* Si (silicon), interstitial Ge (Ge_i), charge 0, atom: Si with 4 Si at 2.34 to 2.48 Å and 1 Ge at 2.54 Å, bonded to the defect's own Si: HSE06 ΔSCF on r2SCAN geometries (remark: such values missed their lab check; one k-point can split like atoms by about 0.3 eV; the frozen core may make Si's shifts 10 to 20% too large) core-level Si 2p binding-energy shift (relative to the perfect crystal) 0.32 eV
* SiO2/Si(111), Si atom (bonded to 1 H at 1.49 Å and 3 Si at 2.34 to 2.35 Å; 0.8 Å into the Si from the interface) in a stack: PBEsol ΔSCF on HSE06 geometries (remark: atoms' shifts narrowly missed their lab check; one small model of the interface; the frozen core made Si's shifts 12% too large in test molecules) core-level Si 2p binding-energy shift (relative to the mean line inside the Si) 0.01 eV, initial-state part of the Si 2p shift (relative to the mean line inside the Si) -0.25 eV, final-state (screening) part of the Si 2p shift (relative to the mean line inside the Si) 0.26 eV